Simulation summary

Within r2SCAN with HSE06 band edges, a Cl_O center in KNb₃O₈ (Cmcm, no. 63) (site 8f at 0 0.43 0.56) (remark: further charges may be stable) is found to have an emission width at 300 K (hole capture at charge 0) of 0.62 eV. Within r2SCAN with HSE06 band edges, a F_S center in chalcopyrite CuBS₂ is found to have an emission width at 300 K (hole capture at charge 0) of 0.36 eV. A Ca_Er center in zircon-type ErPO₄ was studied in r2SCAN with HSE06 band edges (remark: further charges may be stable), where its emission width at 300 K (electron capture at charge 0) equals 0.77 eV. V on Mg's site in AgMgGaSe3 (Cm) was studied in r2SCAN+rVV10 with HSE06 band edges, where its emission width at 300 K (hole capture at charge 0) equals 0.31 eV.